compound, space group, functional, result
Cd₂Mn(PO₄)₂, P-1, HSE06 hybrid DFT, "computed smallest direct band-gap energy E_g,dir 3.44 eV"
Nb₅Al₄, P6₃/mcm, r2SCAN meta-GGA, "resistivity × MFP, worst axis 24.0 ×10⁻¹⁶ Ω m²"
φ-AgIn₂, -, r2SCAN meta-GGA, bulk modulus K 61 GPa
strontium cobalt tungstate, C2/m, r2SCAN+U, V_zz(Sr) -2.68 ×10²¹ V/m²; asymmetry parameter of the electric field gradient at Sr 0.59; Sr quadrupolar coupling constant C_Q (absolute value) 19.8 MHz; highest pure quadrupole resonance frequency of strontium 3.20 MHz; V_zz(Co) 10.4 ×10²¹ V/m²; asymmetry parameter of the electric field gradient at Co 0.04
ScPd₇Te₂, I4/mmm, r2SCAN meta-GGA, DOS at the Fermi level 0.51 per eV per atom
Ni₁₄RhGe, Amm2, r2SCAN meta-GGA, V_zz(Rh) -1.99 ×10²¹ V/m²; asymmetry parameter of the electric field gradient at Rh 0.51; V_zz(Ge) -4.74 ×10²¹ V/m²; asymmetry parameter of the electric field gradient at Ge 0.10; Ge quadrupolar coupling constant C_Q (absolute value) 22.5 MHz; highest pure quadrupole resonance frequency of germanium 3.74 MHz
Nb₃Mn₃Ge₂Si, P-62m, r2SCAN meta-GGA, "plasma frequency ω_p 2.21 eV; √⟨v_F²⟩ 2.42 ×10⁵ m/s; bulk resistivity × electron mean free path 27.5 ×10⁻¹⁶ Ω m²; ω_p,min 2.04 eV; maximum plasma frequency 2.29 eV; product of resistivity and electron mean free path along the most favourable axis 27.1 ×10⁻¹⁶ Ω m²"
HfPdGe, P-62m, r2SCAN meta-GGA, mean Bader charge on hafnium atoms 1.68 e; mean Bader charge on palladium atoms -0.82 e; mean Bader charge on germanium atoms -0.86 e
Zn₂In₂S₅, P6₃mc, r2SCAN+rVV10, m_e* (DOS) 0.17 m0; conduction-band effective DOS at 300 K 1.8e+18 cm⁻³; energy offset of the second conduction band from the first 0.20 eV; hole effective mass 0.88 m0; hole DOS effective mass 2.2 m0; effective density of states at the valence band edge at 300 K 8.1e+19 cm⁻³
NbMnFeSn, F-43m, r2SCAN meta-GGA, net magnetization 0.00 μB/atom
rutile-type vanadium(II) fluoride, -, r2SCAN+U, elastic constant C11 116 GPa; elastic constant C12 103 GPa; elastic constant C13 89.2 GPa; elastic constant C33 170 GPa; elastic constant C44 29.4 GPa; elastic constant C66 98.5 GPa
SrYMgIn, P4mm, r2SCAN meta-GGA, V_zz(Mg) 0.83 ×10²¹ V/m²; asymmetry parameter of the electric field gradient at Mg 0.00; Mg quadrupolar coupling constant C_Q (absolute value) 4.01 MHz; highest pure quadrupole resonance frequency of magnesium 1.20 MHz; V_zz(In) -6.95 ×10²¹ V/m²; asymmetry parameter of the electric field gradient at In 0.00
YAgCr₂O₈, I-4m2, r2SCAN meta-GGA, B/G ratio 3.42; longitudinal sound velocity 5.55 km s⁻¹; shear wave velocity 2.54 km s⁻¹; mean acoustic wave velocity 2.87 km s⁻¹; Debye characteristic temperature 360 K; theoretical minimum κ_L 1.1 W/m-K
TlMnZrF₇, Cmcm, r2SCAN+U, Mn-projected spin moment magnitude from a calculation with spin-orbit coupling 4.29 μ_B
La2MnScS6, P21/c, r2SCAN meta-GGA, occupation n_3p per S atom 4.8; barycentre of the filled part of the S 3p band referenced to the valence band edge E_v -2.47 eV
Y₂Ag₂GeSi, P-6m2, r2SCAN meta-GGA, mass density 6.51 g/cc